DFT results

Within PBEsol+U, LaFeF6 (Fm-3m) (-1.6% biaxial strain in the (110) plane) is found to have a net magnetic moment of 0.62 μB/atom.
Within TM, L12 MnNi$_{3}$ ((001) plane strained biaxially by +1.6%) is found to have a net magnetic moment of 1.29 μB/atom. Experimentally, unstrained MnNi3 (Cu3Au type, Pm-3m) has a saturation moment per atom of 1.1 μB (0 K, ordered state).
V3Fe5 (R32) (on the lattice of Mn3Fe5) was studied in r2SCAN+rVV10 (remark: doubtful), where its net magnetic moment equals 0.80 μB/atom.
Within optB86b-vdW, Ti$_{2}$PdAg (Fm$\bar{3}$m) (lattice parameters set to Sc$_{2}$PdAg values) is found to have a net magnetic moment of 0.51 μB/atom.
tetragonal Au$_{2}$Ni$_{4}$MnMgN$_{2}$ (I4/mmm, tetragonal) (-3% biaxial strain parallel to (100), zero out-of-plane strain) was studied in HSE06 hybrid DFT (remark: not the ground state), where its net magnetic moment equals 0.55 μB/atom.
Within GGA-PBEsol, Ba$_{2}$Cu$_{2}$CoO$_{2}$S$_{2}$ (I4/mmm) is found to have a net magnetic moment of 0.23 μB/atom.
Cu3AlNi2 (P3m1) was studied in HISS (remark: doubtful), where its net magnetic moment equals 0.24 μB/atom.
Cs$_{2}$MoF$_{5}$ (P4/mmm) ((001) plane strained biaxially by -0.75%) was studied in HLE17 (remark: not the ground state), where its net magnetic moment equals 0.38 μB/atom.